{"compound": "Ag5Cu3(100) surface", "space_group": "I4mm", "system": "film 5.9 angstroms in thickness", "method": "PBEsol", "remark": "doubtful", "DOS within ~0.2 eV of EF [states/eV per atom]": 0.336}
{"compound": "Co2Ni", "system": "(001) film, about 10 Å thick ({100} on the underlying cubic axes)", "method": "PBEsol", "work function Φ [eV]": 4.81}
{"compound": "NP7Sn4", "space_group": "R3", "method": "MACE-MPA-0 (machine-learned potential)", "remark": "doubtful: the cell and its end members may not have kept one structure", "mixing enthalpy with respect to Pa-3 SnN2 and Pa-3 SnP2 [meV/atom]": 20.35}
{"compound": "ordered Cu2ZnSnTe0.5S2.5Se", "space_group": "P1", "system": "pair arrangement: intermediate", "method": "HISS", "remark": "doubtful: it includes the strain energy of another functional's geometry", "E_int of the pair (< 0 for attraction) [eV]": 0.014}
{"compound": "La2MgSn9", "space_group": "P4/mmm", "system": "neutral V_Sn center (site 3 of 4), 24-atom supercell", "method": "r2SCAN+SOC", "DOS within ~0.4 eV of EF [states/eV per atom]": 0.521}
{"compound": "ordered Ta0.5Nb0.5W", "space_group": "F-43m", "method": "r2SCAN-L", "enthalpy of formation [eV/atom]": -0.06}
{"compound": "GaRhZr4(100) surface", "space_group": "I422", "system": "film 16.6 angstroms in thickness", "method": "HSE12", "DOS within ~0.2 eV of EF [states/eV per atom]": 0.536}
{"compound": "WMoGeSi3", "space_group": "P4/mmm", "system": "neutral Si vacancy (next to 1 Ge, 4 Mo, 4 Si and 1 W), 48-atom cell", "method": "r2SCAN+SOC", "DOS within ~0.4 eV of EF [states/eV per atom]": 0.247}
{"compound": "Al5W", "space_group": "P6_322", "method": "LDA", "DOS within ~0.4 eV of EF [states/eV per atom]": 0.187}
{"compound": "Ag2BaGaGe(100) surface", "space_group": "P4/nmm", "system": "film 9.1 angstroms in thickness", "method": "PET-OMAD-S (machine-learned potential)", "surface energy [J/m2]": 0.74}
{"compound": "InNbTi2", "space_group": "Cmcm", "method": "PBEsol", "remark": "without LO-TO splitting", "highest Γ-point phonon frequency [1/cm]": 270}
{"compound": "PdSi3P4", "space_group": "I-42m", "system": "As substituting for Si (site 1 of 2), 1 in 12", "method": "rVV10", "remark": "doubtful: it includes the strain energy of another functional's geometry", "energy of substitution [eV]": 1.76}
{"compound": "TaMo8", "space_group": "I4/mmm", "method": "TM", "remark": "doubtful: it includes the strain energy of another functional's geometry", "enthalpy of formation [eV/atom]": -0.06}
{"compound": "AgBr2I(100) surface", "space_group": "C2/m", "system": "film 11.0 angstroms in thickness", "method": "r2SCAN", "ionisation energy [eV]": 5.89}
{"compound": "CuHfRh2", "space_group": "P4/mmm", "method": "PBEsol", "DOS within ~0.4 eV of EF [states/eV per atom]": 0.828}
{"compound": "L12 titanium trialuminide", "system": "Fe_Ti center, 1 in every 8 substituted", "method": "PBEsol", "DOS within ~0.4 eV of EF [states/eV per atom]": 0.568, "spin polarisation in the vicinity of the Fermi level [%]": -12.42, "total magnetic moment per cell [μB]": 2.34, "largest single-site spin moment (m_max) [μB]": 2.075}